First-principles data

compound	symmetry	theory	result
Zr3Sn	#194	PBEsol	formation enthalpy -0.42 eV atom⁻¹
Ni3Ag2Al	#12	PBEsol	calculated E_gap 0.00 eV